Task: estimate the HSE06 hybrid DFT result for the (112̄0) surface of TiSiC₂ [R3m] (7.9 Å thick film).
Answer: electron affinity χ 3.2 eV